DFT results

Q: What does HSE06 hybrid DFT give for the (100) surface plane of B19 NbPt (film thickness 4.6 Å)?
A: The work function is 4.55 eV.

Q: What does MGGAC give for the (10-10) surface plane of GeSi2Ti3Zr3 [P-62m] (film thickness 6.1 Å)?
A: The work function is 3.83 eV.

Q: What does DFT (PBEsol) give for the (10-10) surface plane of Ca-Pd-Ni-Ga compound CaPd2NiGa4 [R-3m] (film thickness 6.0 Å)?
A: The work function is 4.16 eV.

Task: estimate the DFT (PBEsol) result for the (100) surface plane of Nb-Pd compound NbPd2 [I4/mmm] (film thickness 5.0 Å).
Answer: work function 4.47 eV

Task: estimate the DFT (PBEsol) result for the (110) surface of CoPtCuAl5 [P4mm] (4.0 Å film).
Answer: work function 4.62 eV

Q: What does PBEsol+D3(BJ) give for the (110) surface plane of Au-Sn compound AuSn [P4/mmm] (film thickness 19.5 Å)?
A: The work function is 4.38 eV.

Task: estimate the DFT-LDA result for the (110) surface plane of Ca-Sc-Pd compound CaSc4Pd5 [P4/mmm] (film thickness 9.4 Å).
Answer: work function 3.11 eV

Q: What does DFT (PBEsol) give for the (10-10) surface plane of magnesium yttrium nickel silicide (MgYNi2Si2) [P-3m1] (film thickness 17.4 Å)?
A: The work function is 4.75 eV.